Calculated properties

Within r2SCAN meta-GGA, the (10-1) surface of Fe3Al2Si3 (P-1) (ending in FeAl over Si) is found to have a WF of 4.37 eV.
A boron vacancy (V_B) in CsNbB2O6 (Pmn2_1) (under the most favorable growth conditions for the defect) was studied in r²SCAN with HSE06 band edges, where its formation energy at the VBM for charge state +3 equals -0.19 eV, its formation energy at the VBM for charge state +2 equals 0.74 eV, its formation energy at the VBM for charge state +1 equals 1.92 eV, its formation energy at the VBM for charge state 0 equals 4.20 eV, its formation energy at the VBM for charge state -1 equals 5.96 eV and its formation energy at the VBM for charge state -2 equals 9.46 eV.